First-principles data

Calculations on HBr-treated amorphous HfO2 (bare before treatment, 7.5 HBr/nm² adsorbed) (periodic surface cell, 1.20 nm² in area) with r2SCAN+rVV10 (remark: a rebuilt layer, which a real surface needn't reach; one patch of a glass that a learned potential made) yield a highest occupied state of the slab's upper half relative to the vacuum level of -7.57 eV and a CBM of the slab's upper half vs. vacuum of -3.73 eV. Calculations on the reactant complex of the gas-phase ligand exchange Rh(CH2CHCH2)3 + AlCl3 → Rh(CH2CHCH2)2Cl + Al(CH2CHCH2)Cl2 (singlet) with ωB97X-D3(BJ) yield a S − ΣS(free reactants) at 298 K, 1 bar of -163.2 J/(mol K) and a total Hirshfeld charge of the reactant 1 fragment of 0.40 e. Calculations on Ruddlesden-Popper Sr3Ti2O7 with Sr-site Ca substitution (x = 2/2 per formula unit) (lowest arrangement found, stress-free, space group Cc, the ideal Ruddlesden-Popper cell's axes a ≤ b) with r2SCAN+rVV10 (remark: this method missed its lab check; the cell is polar, so this may be a frozen ferroelectric's response) yield a soft-mode wavenumber along a of 159 cm^-1, a soft-mode frequency (E ∥ b) of 159 cm^-1, an ω_soft (E ∥ c) of 258 cm^-1, a Δε_soft/ε_ion along a of 0.14, a fractional soft-mode contribution to ε_ion along b of 0.14 and a fractional soft-mode contribution to ε_ion along c of 0.13. With HSE06 on r2SCAN geometries, we obtain for an In atom (with a share of the trapped electrons; neighbours O at 2.13, 2.17, 2.21 and 2.27 Å; nearest metal In at 2.76 Å; 2.05 Å from the defect) at an O vacancy (charge 0; the missing O was bonded to 4 In; nearest metals In at 2.0 Å, In at 2.1 Å, In at 2.5 Å, In at 2.5 Å and Ga at 3.5 Å) in amorphous InGaZnO4 with a low mass density of 5.53 g cm⁻³ (remark: such values missed their lab check, which had only other elements; a learned potential made the glass) a ¹¹⁵In NQCC (C_Q) of 253 MHz and an electric field gradient asymmetry parameter of 0.87. Calculations on the reaction Ir(MeCp)(cod)(g) + 28 HCOOH(g) → Ir(s) + 42 CO(g) + 47/2 H2(g) + 14 H2O(g) (cod: 1,5-cyclooctadiene) with RPBE//rev-vdW-DF2 (remark: this method missed its lab check, putting depositions too far uphill) yield a ΔE_elec of reaction of 37.51 eV, a ΔG_rxn (200 °C, each gas at 1 bar) of -4.08 eV, a ΔG_rxn (300 °C, each gas at 1 bar) of -11.25 eV and a ΔG_rxn (400 °C, each gas at 1 bar) of -18.44 eV. With PBE0-D3(BJ)//ωB97X-D3(BJ), we obtain for the gas-phase dissociative ionization e⁻ + AlHI2 → AlI2⁺ + H + 2 e⁻ (remark: not checked against measurements) a thermochemical threshold at 0 K of 10.45 eV. Calculations on Re at the Σ9 (221)[1-10] symmetric tilt grain boundary in bcc Mo (substituting on the most compressed Mo site, one solute atom per 0.89 nm²) with DFT-r2SCAN (remark: this method missed its lab check) yield an E_seg vs. substitutional solute in bulk Mo (E_seg < 0: segregation favored) of -0.51 eV. Calculations on CCCO(a) → C2(a) + CO(a) on the ruthenium (10-15) surface with harmonic transition-state theory on optB88-vdW//rev-vdW-DF2 (remark: the same calculation in rev-vdW-DF2 missed its lab check on barriers) yield a lg(k_fwd/s⁻¹) at 200 °C of 10.7, a lg(k_fwd/s⁻¹) at 300 °C of 11.2, a lg(k_fwd/s⁻¹) at 400 °C of 11.5 and a log₁₀(k_−1/s⁻¹), reverse step, per site with θ = 1 for each reacting adsorbate, T = 300 °C of 2.9. Calculations on the Si self-interstitial (Si(i)) in 4H-SiC (space group P63mc) (total spin moment of 1 μB in the +1 charge state and 0 μB in the 0 charge state) with DFT-r2SCAN (remark: a lower state was found; one charge is never the lowest (negative U); such energies were too low in their lab check) yield a vertical emission energy for recombination of a conduction band electron with the defect in charge state +1 of 0.76 eV, an E_opt (vertical), electron photoionization to the conduction band from charge 0 of 1.55 eV, an Eem for hole capture at q = 0 (vertical, if radiative) of 1.06 eV and an optical ionization energy (vertical) for hole detrapping from charge +1 of 1.84 eV. Calculations on S trapped at a vacancy of Ti in TiSi2 (space group Fddd) (S next to 4 Ti and 6 Si, one Si atom moved from its own site to a site of Ti, including the vacancy's formation, S taken from S2 gas, removed Ti referred to the pure element) with RPBE on rescaled r2SCAN geometries (remark: not checked against measurements) yield a dissolution energy neglecting zero-point vibrations of 3.56 eV and a ZPE-corrected solution energy (ZPE from r2SCAN) of 3.59 eV. Calculations on the gas-phase reaction TiMe → Ti + Me with r2SCAN-D4//PBE0-D3(BJ) (remark: a ground state's spin is unsure) yield a BDE at 298 K of 265.0 kJ/mol. With r2SCAN+rVV10, we obtain for polar orthorhombic (Pca21) Hf0.5Zr0.5O2 with Gd on 6.25% of the cation sites, Ce on 3.12% of the cation sites and compensating vacancies on 1.56% of the O sites (stress-free, one quasi-random Zr15Hf14Gd2CeO63 cell, uniform polarization reversal with the polar and spacer layers swapping roles) an average anion displacement during polarization switching, measured against the cations of 0.509 angstrom and a path-averaged dynamical charge of the anion of -1.95 e. Calculations on gaseous S2F2 (name: disulfur difluoride) with r2SCAN-D4//ωB97X-D3(BJ) yield an adiabatic ionisation potential (AIP) of 10.13 eV. Calculations on the reaction O-SiCl3* + H2O → O-SiCl2(OH)* + HCl (co-reactant's ligand exchange; following O-H* + SiCl4 → O-SiCl3* + HCl; the grafted Si is bonded to one O of the surface) on amorphous SiO2 surface bearing 4.1 OH groups per nm² (slab model with a 1.45 nm² lateral cell) with rev-vdW-DF2//r2SCAN+rVV10 (remark: r2SCAN+rVV10 missed its lab check on barriers; a higher saddle may lie on the way; one patch of a glass that a learned potential made) yield a surface reaction barrier from the adsorbed reactant, E_act of 0.80 eV, a transition-state energy relative to the separated reactants of 0.29 eV and an energy barrier of the reverse surface reaction, from adsorbed products of 0.67 eV. Calculations on the splitting of the Si-H bond of the SiGe model compound Si(GeH3)2F-H by the F⁻ anion in water (associative pathway, 3 additional explicit waters, etchant concentration 1 mol/L) with ωB97M-V/SMD//B3LYP-D4 (remark: this method missed its lab check; no saddle was found, so a constrained structure stands in for it) yield a ΔE‡_el (separated reactants → TS1, Si-F bond formation) of -28.8 kJ/mol. With ωB97M-V/SMD//B3LYP-D4 with no outer waters, we obtain for water-solvated C2H3N3 (singlet, protonated at ring N; ligand, in any protonation state: 1,2,4-triazole) a HOMO eigenvalue of -10.079 eV, a lowest unoccupied MO energy (orbital may be spatially diffuse) of 1.347 eV, a solvation energy ΔE_solv in implicit solvent of -46.5 kJ/mol and a dipole moment μ of 4.02 D. Calculations on polar Pca2₁ HfO2 with anion-site N at 3.12% and charge-compensating O vacancies at 1.56% of the O sites ((111) thin film biaxially strained by -2%, Hf32O61N2 simulation cell) with r2SCAN+rVV10 yield an effective coordination number of Hf of 6.7, a d_mean(Hf), bond length of 2.118 angstrom, an effective coordination number of O of 3.4, a d_mean(O), bond length of 2.117 angstrom, an effective coordination number of N of 3.9 and a d_mean(N), bond length of 2.111 angstrom. With optB88-vdW//rev-vdW-DF2, we obtain for H scission step AlH3(N(CH3)3)* → AlH2(N(CH3)3)* + H* on the (0001) facet of Co (remark: the same calculation in rev-vdW-DF2 missed its lab check; it probably has a faster way to split) a transition-state energy relative to the adsorbed reactant of 0.06 eV and a transition-state energy referenced to the vapor-phase reactant of -2.69 eV. Calculations on β-phase Si3N4(0001) with 6.0 NH2 and 6.0 NH per square nanometre and H2O adsorbed on it (adsorbed without dissociation, 0.67/nm²) with HSE06-D3//r2SCAN+rVV10 (remark: not checked against measurements) yield an energy of adsorption, negative when adsorption is favorable of -0.51 eV. With transition-state theory on r2SCAN+rVV10, we obtain for the etch step (*Ge)3GeF + HF(g) → (*Ge)2GeF2 + *GeH (HF breaking the Ge-Ge back bond) on Ge(111), with one F on each top Ge atom (1.25 nm² cell) (remark: this method missed its lab check on barriers) a decadic logarithm of the barrier-crossing rate constant in s⁻¹ from the adsorbed state at 25 °C of -16.7, a decadic logarithm of the barrier-crossing rate constant in s⁻¹ from the adsorbed state at 250 °C of -4.1 and a decadic logarithm of the barrier-crossing rate constant in s⁻¹ from the adsorbed state at 600 °C of 2.6. With ωB97M-V//ωB97X-D3(BJ), we obtain for dissociative ionization of gaseous Se(NH2)2 to Se(NH2)⁺ + NH2 + 2e⁻ by electron impact (remark: not checked against measurements; spin-contaminated) a thermochemical threshold at 0 K of 10.83 eV. Calculations on a two-atom system of uncharged Ar and Cd in free space (lowest-lying state found, classical elastic scattering, repulsive part of the interaction, Cd initially at rest, vs. Ar lab kinetic energy) with scalar-relativistic r2SCAN (remark: not checked against measurements) yield a nuclear stopping cross section per target atom at a projectile energy of 136 eV of 223 eV Å², a nuclear stopping cross section per target atom at a projectile energy of 407 eV of 396 eV Å² and a nuclear stopping cross section per target atom at a projectile energy of 1355 eV of 704 eV Å². Calculations on TaSn2 (space group Fddd) (crystal structure from r²SCAN, cell edges a, b, c in order of increasing length) with DFT-PBEsol yield a Sharvin conductance per unit area through the (001) plane of 0.342 ×10¹⁵ S/m², a Sharvin conductance per unit area through the (100) plane of 0.407 ×10¹⁵ S/m², a Sharvin conductance per unit area through the (010) plane of 0.455 ×10¹⁵ S/m², a Sharvin conductance per unit area through the (110) plane of 0.427 ×10¹⁵ S/m², a Sharvin conductance per unit area through the (101) plane of 0.401 ×10¹⁵ S/m² and a Sharvin conductance per unit area through the (011) plane of 0.448 ×10¹⁵ S/m². Calculations on NaTl-type LiZn (at the r2SCAN equilibrium geometry) with r2SCAN + Boltzmann transport with a constant mean free path (remark: not checked against measurements) yield a transverse orbital magnetoresistance Δρ/ρ at Bλ = 100 T nm (averaged over three axes) of 0.44 %, a transverse orbital magnetoresistance Δρ/ρ at Bλ = 1000 T nm (averaged over three axes) of 17 %, a longitudinal orbital magnetoresistance Δρ/ρ at Bℓ = 100 T nm, averaged over three axes of 0.29 % and a longitudinal orbital magnetoresistance Δρ/ρ at Bℓ = 1000 T nm, averaged over three axes of 9.0 %. Calculations on the etch step (*Si)2(*SiH)SiF + HF(g) → (*Si)(*SiH)SiF2 + *SiH (HF breaking the Si-Si back bond; doped with As; As in place of a subsurface Si, two bonds from the site) on silicon (100) surface in the 2×1 reconstruction with one hydrogen atom at each end of every dimer (simulation box with 1.18 nm² in-plane area) with RPBE//r2SCAN+rVV10 (remark: not checked against measurements; a state is metallic, and so sensitive to the k-mesh) yield an adsorption energy ΔE_ads of the unreacted species (more negative = more strongly bound) of -0.07 eV and a reaction energy at the most favourable site found (product relative to separated reactants) of -0.30 eV. With PBEsol on HSE06 geometries, we obtain for C on O's site in HfZrO4 (space group Pc) (polar orthorhombic phase, Hf and Zr in alternate (001) planes, charge -1, spin 1/2, on the O site with 2 Hf and 2 Zr at a mean 2.19 Å, about C1 symmetry, nucleus: Hf with 6 O at 2.08 to 2.31 Å and 1 C at 2.23 Å, 2.23 Å from the atom with the most spin) (remark: this charge is never the stable one) an integrated spin magnetization in the atom's Voronoi volume of 0.035 electrons. Calculations on a freestanding NW (wire axis ∥ [100], D = 0.79 nm) of Al3Ti (space group I4/mmm) (D022 structure, 12 atoms per repeat, as Al9Ti3, 300 K, current along the wire) with RPBE on rescaled r2SCAN geometries (remark: not checked against measurements; very sensitive to the Fermi level) yield a ballistic conductance Gb of 1.60 G₀, a ballistic conductance per unit cross-sectional area of 0.246 ×10¹⁵ S/m², a ballistic conductance per unit area normalised by its bulk value of 0.459, a σ/σ_bulk in the constant relaxation time approximation with τ = τ_bulk of 0.175 and a majority-spin fraction of the ballistic conductance of 50 %. With rev-vdW-DF2 with HSE06 band edges, we obtain for Na at an interstitial site (Na(i)) in rhombohedral GeTe (using elemental reference phases for the atomic chemical potentials) (remark: a lower state may be missing; not checked against measurements) a defect formation energy at mid-gap of 0.59 eV and a thermodynamically stable charge state at EF = E_VBM + Eg/2 of 1 e. With DFT-r2SCAN, we obtain for Zn/O co-substituted B1-AlN (Zn on 8.33% of cation sites, O on 8.33% of anion sites) (no applied stress, one SQS realization with cell contents Al44Zn4N44O4) (remark: not checked against measurements) a lattice parameter a of 4.061 angstrom. With scalar-relativistic PBE0, we obtain for a two-atom system of uncharged Mg and Tc in free space (energies in the center-of-mass system, collision at zero impact parameter, lowest state found) (remark: not checked against measurements) a minimum interatomic separation R_min in a collision at 1 eV of 2.013 angstrom, a minimum interatomic separation R_min in a collision at 3 eV of 1.808 angstrom, a minimum interatomic separation R_min in a collision at 10 eV of 1.536 angstrom, a minimum interatomic separation R_min in a collision at 30 eV of 1.269 angstrom, a minimum interatomic separation R_min in a collision at 100 eV of 0.986 angstrom and a minimum interatomic separation R_min in a collision at 300 eV of 0.727 angstrom. With DFT-r2SCAN, we obtain for interstitially dissolved O at the [1-10] symmetric tilt Σ3 (112) grain boundary in CsCl-type RhAl (most stable interstitial site, solute coverage of 1 atom per 0.87 nm²) (remark: not checked against measurements) a segregation energy, E_seg, with the solute at an interstitial site in bulk RhAl as reference (negative for attraction) of -1.74 eV. Calculations on the gas-phase reaction Ru(C2H5)Cp(CO)2 + cyclo[OSiH2OSiH2] → Ru(OSiH2OSiH2CH2CH3)Cp(CO)2 (second reactant: a molecular model of a siloxane ring of two Si; surface modeled: silica) with ωB97M-V//ωB97X-D3(BJ) yield an Eckart κ(T) for the highest transition state at T = 100 °C of 1, an Eckart κ(T) for the highest transition state at T = 200 °C of 1, an Eckart κ(T) for the highest transition state at T = 300 °C of 1 and an Eckart κ(T) for the highest transition state at T = 400 °C of 1.